Calculated properties

According to PBEsol on r²SCAN geometries, one impact of a neutral 25 eV Cl atom on amorphous SiO2 with 1.4 free OH per nm² (incident along the normal, on a line that passes 0.34 Å from O 0.6 Å below the top and 1.46 Å from Si 1.2 Å below the top, slab at 0 K, at the moment of the greatest force on the projectile) (remark: not checked against measurements; one trajectory, not a mean; a learned potential made the glass) has a potential energy U, with U = 0 for the slab at rest and the projectile infinitely far away of 7.70 eV.

At the ωB97M-V/SMD//B3LYP-D4 with 12 explicit outer waters level, the aqueous equilibrium [TeO(OH)2(H2O)2] + H2O2 ⇌ [Te(HO2)(OH)3(H2O)] + H2O (ligand, in any protonation state: peroxide) (remark: not checked against measurements, and ωB97M-V/SMD's mean absolute error on binding constants is 2.5 log units) shows a log10(Keq) at T = 25 °C of 0.1 and a standard free energy of reaction (ΔG°_r, 25 °C) of -0.4 kJ mol⁻¹.

At the ωB97M-V/SMD//B3LYP-D4 level, SiF3(NHSiF3) + H2O → SiF3(NH2) + SiF3(OH) (in water) (undissociated molecules at 1 mol/L in pure water, no explicit solvent) (remark: checked against only a few measurements) shows a reaction Gibbs energy ΔrG at 25 °C of -52.2 kJ mol⁻¹ and a ΔE_elec of reaction of -32.4 kJ mol⁻¹.

According to a collision-limit estimate on CCSD(T)//PBE0-D3(BJ), the gas-phase reaction AlMeCl2(AsH3) → AlMeCl2 + AsH3 (remark: not checked against measurements; at the collision or kT/h limit) has an upper bound on log10(k∞/s⁻¹) at 300 °C of 13.1.